Calculated properties

* Sr₄Zn₂As₂BiSb [Cm]: r2SCAN0 (remark: doubtful: it includes the strain energy of another functional's geometry) mixing energy relative to Sr₂ZnAsBi and Sr₂ZnAsSb in the Cmc21 structure 0.522 meV atom⁻¹